compound, system, method, remark, minimum log10 ratio of the uptake rate on Mo(110) to that on ZrO2 at 400 °C, minimum log10 ratio of the uptake rate on Mo(110) to that on ZrO2 at 550 °C, "upper bound of log_10(r_Mo(110)/r_ZrO2), r = uptake rate, at 400 °C", "upper bound of log_10(r_Mo(110)/r_ZrO2), r = uptake rate, at 550 °C"
"bare Mo(110) versus hydroxylated monoclinic ZrO2(-111), with 4.5 bridging OH per nm²", "initial uptake of MoCl5 after the inhibitor 3-hexyne (100 Pa; a full layer wherever it stays), precursor at 10 Pa", transition-state theory on optB88-vdW//r2SCAN+rVV10 (no better than guessing on published processes), "r2SCAN+rVV10 missed its lab check on sticking probabilities; first steps on ideal surfaces, not a film's selectivity; the limits are for a further step that takes 1 s or no time; this approach missed its lab check on selectivity; uptake on Mo(110) is rough; uptake on ZrO2 is rough", -4.6, -7.0, -0.1, -0.4